Calculated properties

Ba2MgC6O6N6 in R-3 by r²SCAN => heat of formation -1.32 eV per atom
La3BiO6 in R-3, neutral La vacancy, La-rich by r²SCAN => E_f (unrelaxed) 13.51 eV, ΔM_tot 1 μ_B
monoclinic HfO2 in P21/c, Ca on Hf's site next to In on Hf's site by r²SCAN (remark: the host may rearrange around Ca_Hf–In_Hf(-1); the host may rearrange around Ca_Hf(0)) => binding energy (Ca(Hf)^0 + In(Hf)^-1 ⇌ (Ca(Hf)-In(Hf))^-1, energy cost of separating the pair) 0.54 eV
Ba(AsF6)F in P-1, Pm-on-Ba substitution by HSE06 (remark: 4f levels left out) => (+1/-1) thermodynamic transition level above the valence band edge 4.12 eV, (+1/-1) thermodynamic transition level below the conduction band edge 2.27 eV